crystal  symmetry  theory  result
Rb$_2$HCl  R$\bar{3}$m  r2SCAN+rVV10  electron effective mass in the ab plane 0.55 mₑ; electron effective mass along the c axis 0.46 mₑ
YAgZnF$_6$  P$\bar{3}$1c  r2SCAN  electron effective mass in the ab plane 0.56 mₑ; electron effective mass along the c axis 0.58 mₑ
KBCF$_6$  P2$_1$/c  r2SCAN  CB effective mass m$_e$* at 13° from the a* direction 0.94 mₑ; electron effective mass perpendicular to that direction 1.0 mₑ
KUSiO5(OH)  P21  r2SCAN  m$_e$*[010] 13 mₑ
CaTe3O8  C2/c  r2SCAN  CB effective mass m$_e$* at 10° from the a* direction 0.33 mₑ; effective electron mass at 10° to the c direction 0.79 mₑ; m$_e$*[010] 0.98 mₑ
Rb$_2$AlH$_5$  P4/mmm  r2SCAN  electron effective mass in the ab plane 0.55 mₑ; electron effective mass along the c axis 0.51 mₑ
KTl2VSe4  I-42m  r2SCAN+rVV10  electron effective mass in the ab plane 1.6 mₑ; electron effective mass along the c axis 4.3 mₑ
YSc3(BO3)4  R32  r2SCAN  electron effective mass in the ab plane 12 mₑ; electron effective mass along the c axis 4.2 mₑ
MgCr$_2$O$_6$  Amm2  r2SCAN+U  electron mass parallel to the a-axis 1.2 mₑ; m$_e$*[010] 3.9 mₑ; electron effective mass along the c axis 17 mₑ
CaAgF$_3$  Cmmm  r2SCAN  electron mass parallel to the a-axis 0.62 mₑ; m$_e$*[010] 0.64 mₑ; electron effective mass along the c axis 0.77 mₑ
Cs$_3$K$_3$CdCl$_8$  R$\bar{3}$m  r2SCAN+rVV10  electron effective mass in the ab plane 0.54 mₑ; electron effective mass along the c axis 0.56 mₑ
ordered Ba$_2$Sr$_{0.25}$Ca$_{0.75}$WO$_6$  P$\bar{1}$  r2SCAN  electron m* at 18° relative to [01$\bar{1}$] 0.70 mₑ; CB effective mass m$_e$* at 28° from the a* direction 1.1 mₑ; electron m* at 17° relative to [111] 1.1 mₑ